Simulation summary

Compound & System & Method & Remark & Result \\
\hline
wurtzite aluminum nitride & $\mathrm{Zr_{Al}}$-$\mathrm{C_{N}}$ pair, charge -1, spin 1/2, about Cs symmetry, nucleus: Zr with 4 N at 2.09 to 2.78 Å and 1 C at 2.14 Å, part of the defect and with the most spin & DD-PBE0 on HSE06 geometries & - & net spin within the atom's Voronoi cell 0.485 electrons \\
Si$_{0.5}$Ge$_{0.5}$(100) passivated with OH on the Si end and H on the Ge end of every dimer, switching sides from one dimer to the next in the row & reacted ZrCp(NMe2)3 (turned into C11H24N3Zr (with H from the slab, on O)), adsorbed at a surface density of 0.82 × 10¹⁴ per cm² & r2SCAN on r2SCAN+rVV10 geometries & one random arrangement of the alloy; other products may be lower & E$_{vac}$(with adsorbate) − E$_{vac}$(without adsorbate) -0.46 eV \\